Simulation summary

HSE06 on r2SCAN geometries run on InGaZnO4 quenched into the amorphous state at 270 K ps⁻¹, In atom (neighbours O at 2.02, 2.03, 2.08 and 2.12 Å; nearest metal Zn at 3.18 Å; 5.23 Å from the defect) at an O vacancy (charge +1; the missing O was bonded to 2 In and 1 Ga; nearest metals Ga at 1.8 Å, In at 2.0 Å, In at 2.5 Å, Ga at 3.5 Å and In at 3.5 Å) (remark: a learned potential made the glass; this form is never the stable one in HSE06) finished: net s spin on the atom (in its PAW sphere) = 0.003 electrons, net p spin on the atom (in its PAW sphere) = 0.002 electrons, net d spin on the atom (in its PAW sphere) = 0.001 electrons